## BiRbO2 [Pbcm]
DD-RSH-CAM with spin-orbit coupling results
computed DD-RSH-CAM direct–fundamental gap difference Eg,dir − Eg: 0.10 eV

## LiAl2F7 [C2/c]
DD-RSH-CAM results
computed DD-RSH-CAM direct–fundamental gap difference Eg,dir − Eg: 0.00 eV